Simulation summary

Lu2GaScO6 (space group P-6m2, hexagonal), +4.5% uniaxial strain along [1-100] | vdW-DF2 | electron band mass: 0.89 mₑ
rock-salt NbN | r2SCAN | E_form: -1.1 eV atom⁻¹; vs measured: NbN (phase not stated): formation enthalpy -59 kcal/mol, or -1.28 eV/atom (298 K)